Bi₂S₂Se (#12)
functional: rev-vdW-DF2
volume: 27.6 Å³ per atom

CsKNa₂Te₂ (#99), (110)-plane biaxial strain: +1.2%
functional: DFT-PBEsol
volume: 37.5 Å³ per atom

LuScSe2 (P4/mmm)
functional: DFT-PBEsol
volume: 20.6 Å³ per atom

Ca₃Cu₂FeO₆ (#12)
functional: DFT-PBEsol
volume: 11.6 Å³ per atom

AlVO4 (F-43m), -1% biaxial strain in the (001) plane
functional: CHGNet 0.3.0 (machine-learned potential)
volume: 21.6 Å³ per atom

MgPt5 (Cmmm)
functional: DFT-HSE06
volume: 15.1 Å³ per atom

LiHfPtAl (F-43m)
functional: LAK
volume: 15.8 Å³ per atom

B33 HfNi
functional: DFT-PBEsol
volume: 15.6 Å³ per atom